Computed values

Task: estimate the r2SCAN+rVV10 result for TiCl4 on clean Ru(0001) (molecularly adsorbed at 0.99 per nm²).
Answer: shortest bond from adsorbate Cl to surface Ru 2.50 Å, shortest bond from adsorbate Ti to surface Ru 2.19 Å and largest Ti-Cl bond length change, adsorbed minus free molecule 0.299 Å